Formula; Symmetry; expt.; Theory; Result
tetragonal CaMg₃₀CrO₃₂; P4/mmm; -; r2SCAN+U; "conduction-band density-of-states effective mass 8.6 m₀; effective conduction band density of states (300 K) 6.3e+20 cm⁻³; splitting between the lowest CB and the next like-spin CB 0.05 eV; spin splitting between the conduction band edges 0.09 eV; hole effective mass m_p* 34 m₀; DOS effective mass m*_DOS (holes) 8.5 m₀"
monoclinic MnBO₃; P2₁/m; -; r2SCAN+U; "conduction-band density-of-states effective mass 3.1 m₀; effective conduction band density of states (300 K) 1.4e+20 cm⁻³; splitting between the lowest CB and the next like-spin CB 0.37 eV; hole effective mass m_p* 3.6 m₀; DOS effective mass m*_DOS (holes) 6.8 m₀; effective DOS N_v (T = 300 K) 4.5e+20 cm⁻³"
Na4Cr2O8·3H2O; Fdd2; -; DFT (r2SCAN); "conduction-band density-of-states effective mass 19 m₀; effective conduction band density of states (300 K) 2.1e+21 cm⁻³; energy separation between the two lowest conduction bands 0.00 eV; hole effective mass m_p* 18 m₀; DOS effective mass m*_DOS (holes) 18 m₀; effective DOS N_v (T = 300 K) 2e+21 cm⁻³"
RbZnIn2Br5; I4/mcm; -; r2SCAN+rVV10; "conduction-band density-of-states effective mass 0.97 m₀; effective conduction band density of states (300 K) 2.4e+19 cm⁻³; energy separation between the two lowest conduction bands 0.27 eV; hole effective mass m_p* 0.71 m₀; DOS effective mass m*_DOS (holes) 1.8 m₀; effective DOS N_v (T = 300 K) 5.8e+19 cm⁻³"
monoclinic RbAgCdCl₄; P2₁/m; -; r2SCAN+rVV10; "conduction-band density-of-states effective mass 0.45 m₀; effective conduction band density of states (300 K) 7.7e+18 cm⁻³; energy separation between the two lowest conduction bands 1.45 eV; hole effective mass m_p* 2.5 m₀; DOS effective mass m*_DOS (holes) 6.9 m₀; effective DOS N_v (T = 300 K) 4.6e+20 cm⁻³"
rhombohedral LiPbF₃; R3c; -; DFT (r2SCAN); "conduction-band density-of-states effective mass 1.1 m₀; effective conduction band density of states (300 K) 2.9e+19 cm⁻³; energy separation between the two lowest conduction bands 1.23 eV; hole effective mass m_p* 2.0 m₀; DOS effective mass m*_DOS (holes) 8.6 m₀; effective DOS N_v (T = 300 K) 6.3e+20 cm⁻³"
triclinic C₈H₃₀N₄O₂₄Sc₂; P1̄; -; r2SCAN+rVV10; "conduction-band density-of-states effective mass 7.8 m₀; effective conduction band density of states (300 K) 5.4e+20 cm⁻³; energy separation between the two lowest conduction bands 0.02 eV; hole effective mass m_p* 15 m₀; DOS effective mass m*_DOS (holes) 13 m₀; effective DOS N_v (T = 300 K) 1.2e+21 cm⁻³"
monoclinic Cd₄GeSe₆; Cc; -; r2SCAN+rVV10; "conduction-band density-of-states effective mass 0.17 m₀; effective conduction band density of states (300 K) 1.8e+18 cm⁻³; energy separation between the two lowest conduction bands 0.63 eV; hole effective mass m_p* 1.0 m₀; DOS effective mass m*_DOS (holes) 1.1 m₀; effective DOS N_v (T = 300 K) 3e+19 cm⁻³"
monoclinic Rb₂PtF₈; C2/m; -; DFT (r2SCAN); "conduction-band density-of-states effective mass 29 m₀; effective conduction band density of states (300 K) 3.8e+21 cm⁻³; splitting between the lowest CB and the next like-spin CB 2.12 eV; DOS effective mass m*_DOS (holes) 23 m₀; effective DOS N_v (T = 300 K) 2.7e+21 cm⁻³; valence-band separation E_v1 − E_v2 within the VBM spin channel 0.00 eV"
KHfSe2F; P21/m; -; r2SCAN+rVV10; "conduction-band density-of-states effective mass 2.7 m₀; effective conduction band density of states (300 K) 1.1e+20 cm⁻³; energy separation between the two lowest conduction bands 0.37 eV; hole effective mass m_p* 0.43 m₀; DOS effective mass m*_DOS (holes) 1.8 m₀; effective DOS N_v (T = 300 K) 6e+19 cm⁻³"
Sr2CaAl2P4; C2/m; -; DFT (r2SCAN); "conduction-band density-of-states effective mass 0.49 m₀; effective conduction band density of states (300 K) 8.6e+18 cm⁻³; energy separation between the two lowest conduction bands 1.24 eV; hole effective mass m_p* 0.65 m₀; DOS effective mass m*_DOS (holes) 1.2 m₀; effective DOS N_v (T = 300 K) 3.1e+19 cm⁻³"
hexagonal LiY₃SiS₇; P6₃; -; DFT (r2SCAN); "conduction-band density-of-states effective mass 1.3 m₀; effective conduction band density of states (300 K) 3.7e+19 cm⁻³; energy separation between the two lowest conduction bands 0.35 eV; hole effective mass m_p* 2.4 m₀; DOS effective mass m*_DOS (holes) 4.0 m₀; effective DOS N_v (T = 300 K) 2e+20 cm⁻³"
hexagonal CdSe; P6₃mc; CdSe (wurtzite, P63mc): hole mass = 0.63 m_e (density-of-states, valence band v1); r2SCAN+rVV10; "conduction-band density-of-states effective mass 0.098 m₀; effective conduction band density of states (300 K) 7.7e+17 cm⁻³; energy separation between the two lowest conduction bands 1.45 eV; hole effective mass m_p* 1.1 m₀; DOS effective mass m*_DOS (holes) 1.8 m₀; effective DOS N_v (T = 300 K) 5.9e+19 cm⁻³"
monoclinic ordered PbZr₀.₅Ti₀.₅O₃; Cm; -; DFT (r2SCAN); "conduction-band density-of-states effective mass 3.0 m₀; effective conduction band density of states (300 K) 1.3e+20 cm⁻³; energy separation between the two lowest conduction bands 0.00 eV; hole effective mass m_p* 0.64 m₀; DOS effective mass m*_DOS (holes) 0.70 m₀; effective DOS N_v (T = 300 K) 1.5e+19 cm⁻³"
C14H26N2O8; C2; -; r2SCAN+rVV10; "conduction-band density-of-states effective mass 8.9 m₀; effective conduction band density of states (300 K) 6.7e+20 cm⁻³; energy separation between the two lowest conduction bands 2.44 eV; hole effective mass m_p* 8.0 m₀; DOS effective mass m*_DOS (holes) 9.0 m₀; effective DOS N_v (T = 300 K) 6.7e+20 cm⁻³"
Ba2Cu2NpS5; C2/m; -; DFT (r2SCAN); "conduction-band density-of-states effective mass 7.8 m₀; effective conduction band density of states (300 K) 5.4e+20 cm⁻³; splitting between the lowest CB and the next like-spin CB 0.03 eV; hole effective mass m_p* 1.3 m₀; DOS effective mass m*_DOS (holes) 1.6 m₀; effective DOS N_v (T = 300 K) 5.1e+19 cm⁻³"